Simulation summary

Ta₂Nb₃TiC₆ (Pm) by PBEsol => density of states within about 0.4 eV of the Fermi energy 0.335 states/eV per atom
BaHCl (P4/nmm), (100) surface, 6.6 Å film by HSE06 => E_vac − E_VBM 5.33 eV
Mg₃Li₂Au (P3̄m1) by PBEsol => V/N 17.8 A^3/atom
MnFe3 (Cmmm), (010) surface, 4.0 Å film by PET-OMat-S (machine-learned potential) => specific surface energy 2.49 J m⁻²
TiTa₂W₃ (100) surface (P2/m), 8.4 Å film by PBE => work function Φ 3.87 eV
BaZn₂As₂, (101) thin film, about 8 Å thick (on the ordered crystal's own axes) by PBEsol => theoretical minimum direct energy gap 0.620 eV
Co₄NiCu (Cm) by PBEsol (remark: doubtful: it includes the strain energy of another functional's geometry) => enthalpy of formation 0.07 eV per atom
ordered ZnS₀.₅Te₀.₅ (R3m), Al on the Zn site (next to 3 S and 1 Te), 1 in 14 by PBE => theoretical widest band gap in the vicinity of the Fermi level 0.317 eV, theoretical E_LUMO − E_HOMO 0.000 eV; vs expt.: undoped ZnS0.5Te0.5 (alloy): band gap = 2.36 eV
WMo₂S₄Se₂ (Cm), nanosheet, 2 layers by HSE06@PBE (remark: doubtful) => E_vac − E_VBM 5.34 eV
GeSb₂S₂Te₂ (R3m) by LDA (remark: doubtful: the gap is so narrow that the bands may be inverted) => hole conductivity effective mass (directional harmonic mean) 0.073 m0
ordered AlAs₀.₇₅P₀.₂₅ (Pm3̄m) by GFN1-xTB (tight binding) => incompressibility 92 GPa
ordered Ge₀.₅Si₂.₅N₄ (R3̄m), neutral Si vacancy (4-fold site), 28-atom cell by PBEsol (remark: doubtful) => net spin magnetisation per cell 0.340 μB, maximum site-projected spin moment 0.186 μB
HfSiC₂ (112̄0) surface (R3m), 8.3 Å film by PBE => E_vac − E_VBM 3.75 eV
SiC (silicon carbide) (Cm), (010) face, 7.0 Å film by PBE => specific surface energy 1.27 J m⁻²; vs expt.: SiC (hexagonal, P63mc): mean surface energy = 3 J/m²
WMo₂Se₆ (Cm) by PET-OMat-S+D3(BJ) (machine-learned potential) (remark: without LO-TO splitting) => highest optical phonon frequency at Γ 337 1/cm
α-nickel(II) sulfide (112̄0) surface, 3.4 Å film by r2SCAN => density of states within about 0.4 eV of the Fermi energy 0.891 states/eV per atom
Al₃AsSb₂ (P4̄m2), neutral As vacancy, 24-atom cell, from the pure elements by MACE-MPA-0 (machine-learned potential) => E_form 3.02 eV
ordered TiSn₀.₅Ge₀.₅O₄ (P1̄) by PBEsol => enthalpy of formation -2.41 eV per atom
CaZnCu₄ (P6̄m2) by MACE-MPA-0 (machine-learned potential) => polycrystalline shear wave velocity 2.375 km/s, Debye temperature (elastic) 315.0 K
Al₂Cu (110) surface (Immm), 9.0 Å film by LDA (remark: doubtful: it includes the strain energy of another functional's geometry) => specific surface energy 0.93 J m⁻²
ordered Sn₀.₇₅Si₀.₂₅SSe, nanosheet by LDA => electron effective mass 0.32 m0
Li₄AuCuSb₂ (R3m) by PBEsol => theoretical energy band gap 0.00 eV
hcp zinc (0001) surface, 14.8 Å film by PET-OMat-S (machine-learned potential) => specific surface energy 0.40 J m⁻²; vs expt.: surface energy = 0.575 J/m² (hcp, single crystal, (0001) face, cleavage)
ordered PdGe₀.₅Si₀.₅ (010) surface (Pmc2₁), 12.6 Å film by LDA (remark: doubtful) => density of states within about 0.2 eV of the Fermi energy 0.378 states/eV per atom